At the ωB97X-D3(BJ) level, gaseous SnHMe2⁺ (singlet, cation of: hydridodimethyltin) shows a Hirshfeld partial charge on tin of 0.89 e, a q_Hirshfeld(terminal H on central Sn) of -0.02 e and a q_Hirshfeld per Me ligand of 0.07 e. At the ωB97X-D3(BJ) level, gaseous SnCl3(SMe)⁻ (doublet, anion of: trichloro(methanethiolato)tin) shows a Hirshfeld partial charge on tin of 0.32 e, a min. signed Hirshfeld charge on one Cl atom of -0.38 e, a most positive chlorine Hirshfeld atomic charge of -0.31 e, a Hirshfeld charge on the methanethiolato ligand of -0.26 e, a Hirshfeld spin density on Sn of 0.44 and a lowest spin population on an individual chlorine atom from Hirshfeld analysis of 0.08. At the ωB97X-D3(BJ) level, gaseous Sn(OH)4⁻ (doublet, anion of: tetrahydroxotin) shows a Hirshfeld partial charge on tin of 0.39 e, a Hirshfeld charge of the least positive hydroxo (OH) ligand of -0.36 e, a highest net Hirshfeld charge of any hydroxido ligand of -0.34 e, a Hirshfeld spin density on Sn of 0.59, a minimum Hirshfeld N_α − N_β for one hydroxo ligand of 0.04 and a highest Hirshfeld fragment spin population among the hydroxido ligands of 0.16. According to ωB97X-D3(BJ), gaseous SnF3(OH)⁺ (doublet, cation of: trifluoro(hydroxo)tin) has a Hirshfeld partial charge on tin of 1.15 e, a Hirshfeld (stockholder) charge of each F atom of -0.17 e, a charge on the hydroxy group from Hirshfeld population analysis of 0.38 e, a Hirshfeld spin density on Sn of 0.02, a Hirshfeld spin density on each fluorine atom of 0.01 and a sum of Hirshfeld spin populations on O and H of the hydroxo ligand of 0.97. According to ωB97X-D3(BJ), gaseous Sn(OtBu)3 (name: tris(tert-butoxo)tin) has a Hirshfeld partial charge on tin of 0.57 e, a Hirshfeld charge on each tert-butoxo ligand of -0.19 e, a Hirshfeld spin density on Sn of 0.56 and a Hirshfeld spin population on each tert-butoxo ligand of 0.15. At the ωB97X-D3(BJ) level, gaseous SnH2(NMe2)⁺ (singlet, cation of: (dimethylamido)dihydridotin) shows a Hirshfeld partial charge on tin of 0.83 e, a net Hirshfeld charge on each monatomic H ligand of the central Sn of 0.01 e and a net Hirshfeld charge on the dimethylamide ligand of 0.15 e. According to ωB97X-D3(BJ), gaseous SnH2I (name: dihydridoiodotin) has a Hirshfeld partial charge on tin of 0.29 e, a Hirshfeld (stockholder) charge of each H atom of -0.07 e, a Hirshfeld partial charge on iodine of -0.14 e, a Hirshfeld spin density on Sn of 0.71, a Hirshfeld spin density on each hydrogen atom of 0.08 and a Hirshfeld spin density on I of 0.13. According to ωB97X-D3(BJ), gaseous Sn(CF3)⁻ (triplet, anion of: (trifluoromethyl)tin) has a Hirshfeld partial charge on tin of -0.52 e, a Hirshfeld charge on the CF₃ group of -0.48 e, a Hirshfeld spin density on Sn of 1.86 and a Hirshfeld spin density on the CF3 group of 0.14. At the ωB97X-D3(BJ) level, gaseous Sn(acac)2⁻ (doublet, anion of: bis(acetylacetonato)tin) shows a Hirshfeld partial charge on tin of 0.38 e, a least positive Hirshfeld charge on one acetylacetonato ligand of -0.89 e, a most positive Hirshfeld charge on one acetylacetonato ligand of -0.49 e, a Hirshfeld spin density on Sn of 0.03, a lowest Hirshfeld spin population on one acetylacetonato ligand of 0.02 and a highest Hirshfeld spin population on one acetylacetonato ligand of 0.96. At the ωB97X-D3(BJ) level, gaseous SnF4(NHMe2)⁻ (doublet, anion of: (dimethylamine)tetrafluorotin) shows a Hirshfeld partial charge on tin of 0.41 e, a min. signed Hirshfeld charge on one F atom of -0.39 e, a most positive fluorine Hirshfeld atomic charge of -0.38 e, a Hirshfeld charge on the dimethylamine ligand of 0.11 e, a Hirshfeld spin density on Sn of 0.65 and a Hirshfeld spin density on each fluorine atom of 0.09. At the ωB97X-D3(BJ) level, gaseous SnHCl2⁺ (singlet, cation of: dichlorohydridotin) shows a Hirshfeld partial charge on tin of 0.91 e, a Hirshfeld partial charge on hydrogen of 0.05 e and a Hirshfeld (stockholder) charge of each Cl atom of 0.02 e. According to ωB97X-D3(BJ), gaseous SnFCl3 (name: trichlorofluorotin) has a Hirshfeld partial charge on tin of 0.65 e, a Hirshfeld partial charge on fluorine of -0.27 e and a Hirshfeld (stockholder) charge of each Cl atom of -0.13 e. At the ωB97X-D3(BJ) level, gaseous SnMeF⁺ (doublet, cation of: fluoro(methyl)tin) shows a Hirshfeld partial charge on tin of 0.97 e, a Hirshfeld charge of the methyl ligand of 0.26 e, a Hirshfeld partial charge on fluorine of -0.24 e, a Hirshfeld spin density on Sn of 0.42, a Hirshfeld spin population ρ_s(CH₃) of 0.53 and a Hirshfeld spin density on F of 0.04. At the ωB97X-D3(BJ) level, gaseous SnF4(SMe2)⁻ (doublet, anion of: (dimethyl sulfide)tetrafluorotin) shows a Hirshfeld partial charge on tin of 0.43 e, a min. signed Hirshfeld charge on one F atom of -0.38 e, a most positive fluorine Hirshfeld atomic charge of -0.33 e, a Hirshfeld charge on the dimethyl sulfide ligand of 0.02 e, a Hirshfeld spin density on Sn of 0.58 and a lowest spin population on an individual fluorine atom from Hirshfeld analysis of 0.02. At the ωB97X-D3(BJ) level, gaseous SnMe2(NMe2)⁻ (singlet, anion of: (dimethylamido)dimethyltin) shows a Hirshfeld partial charge on tin of 0.03 e, a least positive partial charge on a single methyl ligand from Hirshfeld population analysis of -0.31 e, a highest signed partial charge on one Me ligand (Hirshfeld partitioning) of -0.30 e and a net Hirshfeld charge on the dimethylamide ligand of -0.43 e. According to ωB97X-D3(BJ), gaseous SnFCl3⁻ (doublet, anion of: trichlorofluorotin) has a Hirshfeld partial charge on tin of 0.39 e, a Hirshfeld partial charge on fluorine of -0.34 e, a Hirshfeld (stockholder) charge of each Cl atom of -0.35 e, a Hirshfeld spin density on Sn of 0.41, a Hirshfeld spin density on F of 0.02 and a Hirshfeld spin density on each chlorine atom of 0.20.